Computed values

r2SCAN, for the best-conducting or the mean polarisation gives Ta4BS5 in C2/m a lowest plasmon energy ħω_p (highest-conductivity or averaged polarization) of 1.14 eV.